DFT results

HSE06 on r2SCAN geometries predicts that an O atom (bonded to 2 Ga and 2 Zn; 2.85 Å from the defect) at an O vacancy holding one H (charge -1; as H on metal; the missing O was bonded to 2 Ga and 1 Zn; nearest metals Ga at 1.8 Å, Zn at 2.0 Å, Ga at 2.8 Å, Zn at 3.1 Å and Zn at 3.6 Å) in a-InGaZnO4 at a low density of 5.24 g/cm³ (remark: such values missed their lab check; a learned potential made the glass; it may ionize in a larger cell; metals trap two of the electrons, and in HSE06 such forms are almost never as stable as charge +1) has a NQCC C_Q for ¹⁷O of 2.36 MHz.